Simulation summary

| Compound | Space group | Functional | Result | measured |
|---|---|---|---|---|
| Ta2Ni | Fmmm | r²SCAN | ε_2 at 0.5 eV excluding the intraband (Drude) term 62; ε_2 at 0.75 eV excluding the intraband (Drude) term 56; ε_2 at 1 eV excluding the intraband (Drude) term 44; ε_2 at 1.25 eV excluding the intraband (Drude) term 41; ε_2 at 1.5 eV excluding the intraband (Drude) term 38; ε_2 at 2 eV excluding the intraband (Drude) term 23 | - |
| TlAg2RuCl6 | R-3 | r2SCAN+rVV10 shifted to the HSE06 gap | computed offset of the absorption onset above the band gap 0.11 eV; threshold energy for direct absorption of 10 per micrometer 2.63 eV; absorption coefficient at 589 nm from direct transitions 8.0 per μm; maximum theoretical PV efficiency for a 0.5-micrometer-thick absorber (direct absorption only) 21.6 % | - |
| Na4ThW4O16 | I4_1/a | HSE06 | computed minimum direct band gap 6.23 eV; computed band gap including spin-orbit coupling 6.17 eV; computed minimum direct band gap with spin-orbit coupling 6.17 eV | - |
| ScPtGe | P-62m | r²SCAN | real part of the dielectric constant at a wavelength of 633 nm 9.4; dielectric loss factor ε″ at 633 nm wavelength 16 | - |
| Sc8Ge3AsTe4 | R-3m | r²SCAN | product of resistivity and electron mean free path along the least favourable axis 45.1 ×10⁻¹⁶ Ω m² | - |
| C11b HfPd2 | - | r²SCAN | Hf 5d projected DOS at the Fermi level (states/eV per Hf atom) 0.94; Pd 4d projected DOS at the Fermi level (states/eV per Pd atom) 0.15 | - |
| La6Bi2AsTe3 | C2/m | r2SCAN+rVV10 | NN La–As separation 3.05 Å; NN La–Bi separation 3.23 Å; NN La–Te separation 3.23 Å | - |
| Li3BN2 | P21/c | r²SCAN | electron effective mass along a direction 4° from [001] 0.53 m₀; electron effective mass m_e* along the b direction 0.59 m₀; m_n* at 4° to the bc-plane normal 0.96 m₀ | - |
| NbNiRuPt | Pmmm | r²SCAN | magnetic moment at the Nb site -0.10 Bohr magnetons; magnetic moment at the Ni site 0.51 Bohr magnetons; magnetic moment at the Ru site 0.29 Bohr magnetons; magnetic moment at the Pt site 0.12 Bohr magnetons | - |
| ZrZn12 | I4/mmm | r²SCAN | product of resistivity and electron mean free path along the least favourable axis 18.6 ×10⁻¹⁶ Ω m² | - |
| FrK3Te2 | Pmc2_1 | r2SCAN+rVV10 | energy above hull (E_hull) 12 meV atom⁻¹; density 3.82 g/cc; ΔE_f with SOC -1.204 eV per atom | - |
| Zr3Ir | I-42m | r²SCAN | net magnetic moment μ 0.1 μB per atom | - |
| YIn2Al | P4/mmm | r²SCAN | Y 4d projected DOS at the Fermi level (states/eV per Y atom) 0.54; In 5s projected DOS at the Fermi level (states/eV per In atom) 0.12; In 5p projected DOS at the Fermi level (states/eV per In atom) 0.25; Al 3p projected DOS at the Fermi level (states/eV per Al atom) 0.28 | - |
| YWN3 | Cmcm | HSE06 | computed VBM–CBM gap 2.1 eV | - |
| ScCu5Zn2 | P4/mmm | r²SCAN | unscreened plasma frequency 5.93 eV; v_F,rms 6.50 ×10⁵ m/s; electrical resistivity times electron MFP 9.47 ×10⁻¹⁶ Ω m²; ħω_p,min 5.92 eV; plasma frequency along the direction where it is highest 5.94 eV; ρλ along the most favorable axis 9.17 ×10⁻¹⁶ Ω m² | - |
| Cu6AuGe2 | P-62m | r²SCAN | density of states at the Fermi level 0.26 per eV per atom | - |
| Ta4NbGeB2 | I4/mcm | r²SCAN | abs(C_Q) for Nb 68.9 MHz; highest pure quadrupole resonance frequency of niobium 11.5 MHz; electric field gradient V_zz at Ge 3.14 ×10²¹ V/m²; η_Q(Ge) 0.00; abs(C_Q) for Ge 14.9 MHz; highest pure quadrupole resonance frequency of germanium 2.48 MHz | - |
| Ca3IrAl3Si2 | P-62m | r²SCAN | ε_2 at 0.5 eV excluding the intraband (Drude) term 10; ε_2 at 0.75 eV excluding the intraband (Drude) term 12; ε_2 at 1 eV excluding the intraband (Drude) term 16; ε_2 at 1.25 eV excluding the intraband (Drude) term 19; ε_2 at 1.5 eV excluding the intraband (Drude) term 20; ε_2 at 2 eV excluding the intraband (Drude) term 18 | - |
| Y2Co2In2C | C2/m | r²SCAN | electric field gradient V_zz at Y -3.62 ×10²¹ V/m²; η_Q(Y) 0.19; electric field gradient V_zz at Co 1.57 ×10²¹ V/m²; η_Q(Co) 0.70; abs(C_Q) for Co 16.0 MHz; highest pure quadrupole resonance frequency of cobalt 3.25 MHz | - |
| AgZrF6 | P-1 | r²SCAN | T_MF 17 K; Weiss constant θ -18 K; energy span of the magnon dispersion 9.5 meV; spin-wave velocity along the fastest direction 9.7 km s⁻¹; slowest spin-wave velocity v_sw 0.66 km s⁻¹ | - |
| Tl2PuBr2Cl4 | C2/m | r2SCAN+U | electric field gradient V_zz at Cl 3.26 ×10²¹ V/m²; η_Q(Cl) 0.08; abs(C_Q) for Cl 6.44 MHz; highest pure quadrupole resonance frequency of chlorine 3.22 MHz | - |
| SrLa2Pd | Cmcm | r²SCAN | NN La–Pd separation 2.97 Å; NN Sr–Pd separation 3.32 Å | - |
| Ba3Sc2TaO9 | P-3m1 | r²SCAN | O 2p orbital occupancy per atom 5.1; centre of gravity of the occupied O 2p states with respect to the Fermi energy -1.73 eV | - |
| RbCuMnTe2 | I-4m2 | r2SCAN+rVV10 | NN Cu–Te separation 2.69 Å; NN Mn–Te separation 2.69 Å; NN Rb–Te separation 3.74 Å | - |
| trirhenium nonachloride | R-3m | r2SCAN+rVV10 shifted to the HSE06 gap | n_⊥c (λ = 589 nm) 0.94; real part of the refractive index for E ∥ c at 589 nm 2.47 | - |
| InSnSbS | R3m | HSE06 | computed VBM–CBM gap 0.3 eV | - |
| Li2CrUSe4 | P2/m | r²SCAN | unsigned on-site spin magnetic moment (Cr, w/ SOC) 3.46 Bohr magnetons; unsigned on-site spin magnetic moment (U, w/ SOC) 2.12 Bohr magnetons; total spin mag. moment incl. SO coupling 5.90 μB per formula unit | - |
| BiRhTe | Pmn2_1 | r²SCAN | average volume per atom 24 Å³ per atom | - |
| Zr4FeNiAs2 | Pm | r²SCAN | density of states at the Fermi level 0.56 per eV per atom | - |
| Th3PuO8 | R-3m | r²SCAN | average volume per atom 14 Å³ per atom | - |
| barium tungsten oxide-II | - | r2SCAN shifted to the HSE06 gap | real part of the refractive index for E ∥ c at 589 nm 2.05; n(589 nm) for E ⊥ bc 2.08; refractive index at 589 nm for light polarized along b 2.12 | BaWO4 (tetragonal, I41/a): refractive index 1.8405 (single crystal, at 589 nm, along c, 298 K), refractive index 1.8426 (single crystal, at 589 nm, in the basal plane, 298 K) |
| Ca2SiS4 | Fddd | r²SCAN | m_e* 0.71 m₀ | - |